First-principles data

crystal; space group; case; theory; result
SnNBr; R-3m; -; r2SCAN+rVV10; volume 18.8 Å³ per atom
RePd2Co; I4/mmm; on the lattice of MnPd2Co; PBEsol+DMFT; "largest lasting moment of a d shell in the paramagnet 0.417 μB; largest instantaneous moment of a d shell 1.541 μB; mass enhancement of the quasiparticles 1.327"